crystal & symmetry & measured & functional & remark & formation energy [eV per atom] \\
\hline
rhombohedral In$_{3}$Pb$_{2}$Se$_{2}$ & R$\bar{3}$m & - & MACE-MPA-0 (machine-learned potential) & doubtful: it relaxed to a cell whose proportions differ from the given one's by over 8% & 0.0 \\
monoclinic ZrO2 & P21/c & formation enthalpy = -258.2 kcal/mol, or -3.732 eV/atom (baddeleyite) & PW91 & doubtful: it includes the strain energy of another functional's geometry & -3.4 \\